{"compound": "AsCl2⁺ + H dissociation pathway of isolated AsHCl2⁺", "method": "ωB97M-V//ωB97X-D3(BJ)", "remark": "not checked against measurements", "dissociation energy at 0 K [eV]": 1.32}
{"compound": "NH2OH⁻(g, loosely bound complex) → H2NO⁻(g) + H(g)", "system": "parent molecule: hydroxylamine", "method": "ωB97M-V//ωB97X-D3(BJ)", "remark": "not checked against measurements; the ion is at best metastable", "dissociation energy at 0 K [eV]": 2.91}
{"compound": "gas-phase dissociation NiCl2(NCMe)⁻ (in loosely held pieces) → NiCl2⁻ + MeCN", "system": "NCMe: acetonitrile", "method": "ωB97M-V//ωB97X-D3(BJ)", "remark": "not checked against measurements", "dissociation energy at 0 K [eV]": 0.46}
{"compound": "breakup of the free diatomic anion SeCl⁻ into Se⁻ and a neutral chlorine atom", "method": "ωB97M-V//ωB97X-D3(BJ)", "remark": "not checked against measurements", "dissociation energy at 0 K [eV]": 3.13}
{"compound": "gas-phase dissociation SiF3(SMe)⁻ (in loosely held pieces) → SiF2(SMe) + F⁻", "method": "ωB97M-V//ωB97X-D3(BJ)", "remark": "not checked against measurements", "dissociation energy at 0 K [eV]": 4.22}
{"compound": "gas-phase reaction MoF4Cl⁻ → MoF4⁻ + Cl", "method": "ωB97M-V//ωB97X-D3(BJ)", "remark": "not checked against measurements", "dissociation energy at 0 K [eV]": 3.81}
{"compound": "gas-phase reaction CoBr2⁻ → CoBr⁻ + Br", "method": "ωB97M-V//ωB97X-D3(BJ)", "remark": "not checked against measurements; a ground state's spin is unsure", "dissociation energy at 0 K [eV]": 4.74}
{"compound": "the gas-phase dissociation GaS⁺ → Ga⁺ + S", "method": "ωB97M-V//ωB97X-D3(BJ)", "remark": "not checked against measurements", "dissociation energy at 0 K [eV]": 0.58}
{"compound": "gas-phase dissociation Mo(NtBu)2Me2⁺ → Mo(NtBu)Me2⁺ + NtBu", "method": "ωB97M-V//ωB97X-D3(BJ)", "remark": "not checked against measurements", "dissociation energy at 0 K [eV]": 3.60}
{"compound": "NH3 elimination from gaseous BCl2(NH3)⁺ yielding BCl2⁺", "method": "ωB97M-V//ωB97X-D3(BJ)", "remark": "not checked against measurements", "dissociation energy at 0 K [eV]": 2.83}
{"compound": "gas-phase dissociation RhCp(C2H4)(CO)⁺ → Rh(C2H4)(CO) + Cp⁺", "method": "ωB97M-V//ωB97X-D3(BJ)", "remark": "not checked against measurements", "dissociation energy at 0 K [eV]": 4.80}
{"compound": "gas-phase dissociation Mo(NtBu)(NH2)2⁺ → Mo(NtBu)(NH2)⁺ + NH2", "method": "ωB97M-V//ωB97X-D3(BJ)", "remark": "not checked against measurements", "dissociation energy at 0 K [eV]": 3.92}